First-principles data

We ran r²SCAN (relaxing) on a Σ5 (210) grain boundary in copper with sulfur replacing the host atom at the spacious site and found that its segregation energy per defect is -1.26 eV, its γGB is -0.411 J m-2, its excess free volume is 1.34 Å and its grain boundary specific resistivity is 0.8667 fΩ m².